Simulation summary

| Compound | Symmetry | System | Method | Remark | Result | experimental value |
|---|---|---|---|---|---|---|
| post-perovskite CaRhO$_{3}$ | - | - | r2SCAN | - | magnetic moment 0.20 μB per atom | - |
| Cs$_{4}$CrSe$_{4}$ | I$\bar{4}$2m | - | PBEsol | - | E$_{f}$ -0.94 eV atom⁻¹ | - |
| Cs$_{2}$Rb$_{2}$KCuSb$_{2}$ | R$\bar{3}$m | - | HSE06 | - | calculated lowest direct band-gap energy E$_{dir}$ 1.453 eV; m$_{h}$* (harmonic average over directions) 1.686 m_0 | - |
| Sn$_{2}$SeTe | - | ultrathin sheet, ε$_{biax}$ = -2.4% in plane | HSE06 | - | valence band maximum below the vacuum level 3.86 eV | - |
| germanium ditelluride | I4/mcm | - | r²SCAN-L | - | E$_{f}$ 0.14 eV atom⁻¹ | - |
| nickel monoxide | Fm$\bar{3}$m | under biaxial strain of +1.6% in the (001) plane | r2SCAN | not the ground state | density 6.608 g cm⁻³; mean nearest-neighbour distance 2.072 angstrom; shortest Ni–neighbor distance in the first coordination shell 2.072 angstrom; maximum first-shell bond length around nickel 2.128 angstrom; lattice strain perpendicular to the (001) planes -1.055 % | unstrained NiO (bunsenite, Fm-3m): density 6.809 g/cm³ (X-ray density) |
| Fe$_{2}$InN | P6$_{3}$/mmc | - | LDA | doubtful: it includes the strain energy of another functional's geometry | E$_{f}$ -0.23 eV atom⁻¹ | - |
| Ru$_{13}$Sn$_{3}$ | Pm$\bar{3}$m | - | r2SCAN | - | magnetic moment 1.09 μB per atom | - |
| Pb$_{6}$S$_{2}$SeTe$_{3}$ | Pmmm | (001)-plane biaxial strain: +1.5%, cell clamped out of plane | r2SCAN | - | E(ε) − E(0) 4.749 meV atom⁻¹; mean in-plane stress σ$_{∥}$ (positive = tensile) 1.555 GPa | - |
| BaCo$_{3}$Ni$_{2}$ | P6/mmm | - | r2SCAN | - | single-crystal elastic constant C44 46.92 GPa; maximum atom-resolved spin moment 1.926 μB | - |
| Sc$_{8}$Ge$_{4}$TeSe$_{3}$ | R$\bar{3}$m | - | WC | doubtful: it includes the strain energy of another functional's geometry | E$_{f}$ -1.28 eV atom⁻¹ | - |
| LuTiZr$_{6}$ | P$\bar{6}$m2 | - | r2SCAN | - | density 6.891 g cm⁻³; mean nearest-neighbour distance 3.155 angstrom; cell parameter a 6.482 angstrom; length of lattice vector c 5.101 angstrom; mean Lu-site bond distance (CN = 12) 3.209 angstrom | - |
| CsCrTe$_{2}$ | R3m | under biaxial strain of -1% in the (0001) plane | PBEsol | - | mean in-plane stress σ$_{∥}$ (positive = tensile) -0.737 GPa | - |
| TaTiCo$_{6}$ | I4mm | - | r2SCAN | doubtful | magnetic moment 0.72 μB per atom | - |
| rhombohedral LaAlO3 | R-3c | - | PBEsol+D3(BJ) | - | electron effective mass m* 0.77 m_0 | - |
| HfPo | P6$_{3}$/mmc | - | WC | - | elastic-constant Debye temperature T$_{D}$ 228.4 K | - |